Simulation summary

## amorphous indium zinc oxide with an atomic In:Zn ratio of 1:3, In atom (bonded to 5 O; to 6 O without the defect; 2.66 Å from the defect) at interstitial H (charge -1; as a hydroxyl; nearest metals Zn at 2.5 Å, In at 2.5 Å, Zn at 2.6 Å, In at 2.7 Å and Zn at 2.7 Å)
r²SCAN results
remark: such values missed their lab check, which had only other elements; a learned potential made the glass; it may ionize in a larger cell; metals trap two of the electrons, and in HSE06 such forms are almost never as stable as charge +1
¹¹⁵In NQCC (C_Q): -272 MHz
EFG asymmetry parameter η: 0.55

## amorphous InGaZnO$_4$ with a low mass density of 4.75 g cm⁻³, In atom (bonded to 5 O; to 6 O without the defect; 1.98 Å from the defect) at an O vacancy (charge +2; the missing O was bonded to 3 In and 1 Ga; nearest metals In at 2.0 Å, In at 2.2 Å, Ga at 2.4 Å, In at 2.8 Å and Zn at 3.6 Å)
r²SCAN results
remark: such values missed their lab check, which had only other elements; a learned potential made the glass; includes a lasting rearrangement of the glass
¹¹⁵In NQCC (C_Q): 372 MHz
EFG asymmetry parameter η: 0.27

## amorphous In-Ga oxide (In:Ga = 1:1), In atom (bonded to 6 O at 2.10 to 2.38 Å), defect-free, quenched sample 5
HSE06 on r²SCAN geometries results
remark: such values missed their lab check, which had only other elements; a learned potential made the glass
¹¹⁵In NQCC (C_Q): 194 MHz

## amorphous indium zinc oxide with an atomic In:Zn ratio of 1:1, In atom (bonded to 5 O; to 6 O without the defect; 3.83 Å from the defect) at an O vacancy with one H 2.3 Å away (charge -1; as H on metal; the missing O was bonded to 1 In and 3 Zn; the metals nearest to the vacant site are In at 1.5 Å, Zn at 1.7 Å, Zn at 1.9 Å, Zn at 2.4 Å and Zn at 3.4 Å)
LAK on r²SCAN geometries results
remark: such values missed their lab check, which had only other elements; a learned potential made the glass; it may ionize in a larger cell; metals trap two of the electrons, and in HSE06 such forms are almost never as stable as charge +1
¹¹⁵In NQCC (C_Q): 166 MHz

## amorphous InGaZnO_x (In/Ga/Zn molar ratio 4/1/1), In atom (bonded to 6 O at 2.13 to 2.53 Å), defect-free quenched configuration #7
HSE06 on r²SCAN geometries results
remark: such values missed their lab check, which had only other elements; a learned potential made the glass
¹¹⁵In NQCC (C_Q): 179 MHz

## amorphous In-Ga-Zn oxide (In:Ga:Zn = 2:2:1), In atom (bonded to 5 O; 2.98 Å from the defect) at interstitial H (charge +1; as a hydroxyl; nearest metals In at 2.7 Å, Zn at 2.9 Å, In at 3.0 Å, Zn at 3.0 Å and In at 3.0 Å)
HSE06 on r²SCAN geometries results
remark: such values missed their lab check, which had only other elements; a learned potential made the glass; includes a lasting rearrangement of the glass
¹¹⁵In NQCC (C_Q): 408 MHz

## amorphous indium gallium oxide with an atomic In:Ga ratio of 3:1, In atom (bonded to 6 O; 3.70 Å from the defect) at an O vacancy holding one H (charge +1; as H on metal; the missing O was bonded to 3 In and 1 Ga; nearest metals In at 2.1 Å, Ga at 2.2 Å, In at 2.2 Å, In at 2.5 Å and In at 3.4 Å)
HSE06 on r²SCAN geometries results
remark: such values missed their lab check, which had only other elements; a learned potential made the glass
¹¹⁵In NQCC (C_Q): 172 MHz

## amorphous indium zinc oxide with an atomic In:Zn ratio of 1:5, In atom (bonded to 4 O and 1 H; to 4 O without the defect; 1.87 Å from the defect) at an O vacancy holding one H (charge -1; as H on metal; the missing O was bonded to 2 In and 1 Zn; nearest metals In at 1.7 Å, Zn at 1.8 Å, In at 2.6 Å, Zn at 2.8 Å and In at 3.0 Å)
HSE06 on r²SCAN geometries results
remark: such values missed their lab check, which had only other elements; a learned potential made the glass; it may ionize in a larger cell; metals trap two of the electrons, and in HSE06 such forms are almost never as stable as charge +1
¹¹⁵In NQCC (C_Q): 193 MHz

## amorphous InGaZnO_x (In/Ga/Zn molar ratio 10/1/1), In atom (neighbours O at 1.99, 2.05, 2.06 and 2.07 Å; nearest metal Zn at 3.15 Å; 2.17 Å from the defect) at an O vacancy (charge +2; the missing O was bonded to 4 In; nearest metals In at 2.0 Å, In at 2.2 Å, In at 2.3 Å, In at 2.3 Å and Ga at 3.4 Å)
LAK on r²SCAN geometries results
remark: such values missed their lab check, which had only other elements; a learned potential made the glass
¹¹⁵In NQCC (C_Q): -282 MHz
EFG asymmetry parameter η: 0.65

## amorphous InGaZnO_x (In/Ga/Zn molar ratio 1/1/2), In atom (bonded to 5 O; 2.78 Å from the defect) at interstitial H (charge +1; as a hydroxyl; nearest metals Zn at 2.4 Å, Zn at 2.6 Å, Ga at 2.6 Å, In at 2.8 Å and Ga at 2.8 Å)
r²SCAN results
remark: such values missed their lab check, which had only other elements; a learned potential made the glass
¹¹⁵In NQCC (C_Q): -201 MHz
EFG asymmetry parameter η: 0.69

## amorphous In-Ga-Zn oxide (In:Ga:Zn = 2:1:3), In atom (bonded to 5 O; 3.50 Å from the defect) at interstitial H (charge -1; as H on metal; nearest metals Zn at 1.7 Å, Zn at 1.8 Å, Zn at 1.9 Å, Ga at 3.5 Å and In at 3.5 Å)
HSE06 on r²SCAN geometries results
remark: such values missed their lab check, which had only other elements; a learned potential made the glass; usually not the lowest form at this charge; includes a lasting rearrangement of the glass
¹¹⁵In NQCC (C_Q): 144 MHz

## amorphous InGaZnO_x (In/Ga/Zn molar ratio 2/1/2), In atom (bonded to 5 O; 2.54 Å from the defect) at interstitial H (charge -1; as a hydroxyl; nearest metals Zn at 2.4 Å, In at 2.5 Å, Zn at 2.6 Å, Zn at 3.0 Å and In at 3.0 Å)
r²SCAN results
remark: such values missed their lab check, which had only other elements; a learned potential made the glass; it may ionize in a larger cell; metals trap two of the electrons, and in HSE06 such forms are almost never as stable as charge +1; includes a lasting rearrangement of the glass
¹¹⁵In NQCC (C_Q): 190 MHz
EFG asymmetry parameter η: 0.48

## amorphous indium zinc oxide with an atomic In:Zn ratio of 1:2, In atom (bonded to 6 O at 2.17 to 2.34 Å), defect-free quenched configuration #7
r²SCAN results
remark: such values missed their lab check, which had only other elements; a learned potential made the glass
¹¹⁵In NQCC (C_Q): 103 MHz
EFG asymmetry parameter η: 0.56

## amorphous indium zinc oxide with an atomic In:Zn ratio of 5:1, In atom (bonded to 6 O; 2.92 Å from the defect) at interstitial H (charge +1; as a hydroxyl; nearest metals In at 2.6 Å, In at 2.7 Å, In at 2.8 Å, In at 2.9 Å and In at 3.1 Å)
LAK on r²SCAN geometries results
remark: such values missed their lab check, which had only other elements; a learned potential made the glass
¹¹⁵In NQCC (C_Q): -111 MHz

## amorphous InGaZnO_x (In/Ga/Zn molar ratio 3/1/2), In atom (bonded to 6 O; 3.69 Å from the defect) at interstitial H (charge -1; as H on metal; nearest metals In at 1.9 Å, In at 2.0 Å, Zn at 2.3 Å, Zn at 2.8 Å and In at 3.2 Å)
HSE06 on r²SCAN geometries results
remark: such values missed their lab check, which had only other elements; a learned potential made the glass; usually not the lowest form at this charge
¹¹⁵In NQCC (C_Q): 353 MHz

## amorphous indium gallium oxide with an atomic In:Ga ratio of 2:1, In atom (bonded to 5 O; 3.60 Å from the defect) at interstitial H (charge -1; as a hydroxyl; nearest metals In at 2.8 Å, In at 2.8 Å, In at 3.0 Å, In at 3.0 Å and In at 3.2 Å)
HSE06 on r²SCAN geometries results
remark: such values missed their lab check, which had only other elements; a learned potential made the glass; metals trap two of the electrons, and in HSE06 such forms are almost never as stable as charge +1; includes a lasting rearrangement of the glass
¹¹⁵In NQCC (C_Q): 152 MHz

## amorphous indium zinc oxide with an atomic In:Zn ratio of 2:1, In atom (bonded to 6 O; 3.29 Å from the defect) at interstitial H (charge -1; as H on metal; nearest metals Zn at 1.7 Å, In at 2.0 Å, Zn at 2.5 Å, In at 3.1 Å and In at 3.3 Å)
r²SCAN results
remark: such values missed their lab check, which had only other elements; a learned potential made the glass; usually not the lowest form at this charge; includes a lasting rearrangement of the glass
¹¹⁵In NQCC (C_Q): -329 MHz
EFG asymmetry parameter η: 0.40

## amorphous InGaZnO_x (In/Ga/Zn molar ratio 1/2/1), In atom (bonded to 5 O; 3.59 Å from the defect) at an O vacancy (charge 0; the missing O was bonded to 2 Ga and 1 Zn; nearest metals Ga at 1.6 Å, Ga at 1.9 Å, Zn at 2.6 Å, Ga at 3.0 Å and Ga at 3.1 Å)
r²SCAN results
remark: such values missed their lab check, which had only other elements; a learned potential made the glass
¹¹⁵In NQCC (C_Q): -67 MHz
EFG asymmetry parameter η: 0.89

## amorphous In-Ga-Zn oxide (In:Ga:Zn = 5:1:3), In atom (with a share of the trapped electrons; neighbours O at 2.15, 2.17, 2.26 and 2.60 Å; nearest metal Zn at 2.61 Å; 3.01 Å from the defect) at interstitial H (charge -1; as a hydroxyl; nearest metals Zn at 2.4 Å, Zn at 2.5 Å, In at 2.7 Å, In at 3.0 Å and Zn at 3.1 Å)
HSE06 on r²SCAN geometries results
remark: such values missed their lab check, which had only other elements; a learned potential made the glass; it may ionize in a larger cell; metals trap two of the electrons, and in HSE06 such forms are almost never as stable as charge +1
¹¹⁵In NQCC (C_Q): -306 MHz
EFG asymmetry parameter η: 0.37

## amorphous InGaZnO_x (In/Ga/Zn molar ratio 3/1/1), In atom (bonded to 5 O at 2.11 to 2.26 Å), defect-free quenched configuration #6
HSE06 on r²SCAN geometries results
remark: such values missed their lab check, which had only other elements; a learned potential made the glass
¹¹⁵In NQCC (C_Q): 346 MHz

## amorphous InGaZnO_x (In/Ga/Zn molar ratio 4/2/3), In atom (bonded to 5 O; 3.17 Å from the defect) at an O vacancy holding two H (charge 0; as two H on metals; the missing O was bonded to 1 In, 1 Ga and 2 Zn; nearest metals Ga at 1.6 Å, Zn at 1.9 Å, In at 2.5 Å, Zn at 2.7 Å and Zn at 3.4 Å)
LAK on r²SCAN geometries results
remark: such values missed their lab check, which had only other elements; a learned potential made the glass; the sign means little, as η is near 1
¹¹⁵In NQCC (C_Q): -149 MHz

## amorphous InGaZnO_x (In/Ga/Zn molar ratio 2/3/1), In atom (bonded to 6 O; to 5 O without the defect; 3.92 Å from the defect) at an O vacancy holding one H (charge -1; as H on metal; the missing O was bonded to 1 In, 2 Ga and 1 Zn; nearest metals Ga at 1.6 Å, Ga at 1.8 Å, Zn at 2.5 Å, In at 2.8 Å and Ga at 3.3 Å)
HSE06 on r²SCAN geometries results
remark: such values missed their lab check, which had only other elements; a learned potential made the glass; metals trap two of the electrons, and in HSE06 such forms are almost never as stable as charge +1
¹¹⁵In NQCC (C_Q): -210 MHz

## amorphous In2O3, In atom (bonded to 6 O; 3.14 Å from the defect) at interstitial H (charge +1; as a hydroxyl; nearest metals In at 2.5 Å, In at 2.6 Å, In at 2.7 Å, In at 2.8 Å and In at 3.0 Å)
r²SCAN results
remark: such values missed their lab check, which had only other elements; a learned potential made the glass
¹¹⁵In NQCC (C_Q): 190 MHz
EFG asymmetry parameter η: 0.82

## amorphous InGaZnO_x (In/Ga/Zn molar ratio 3/2/1), In atom (bonded to 6 O at 2.12 to 2.40 Å), defect-free quenched configuration #3
r²SCAN results
remark: such values missed their lab check, which had only other elements; a learned potential made the glass
¹¹⁵In NQCC (C_Q): 159 MHz
EFG asymmetry parameter η: 0.50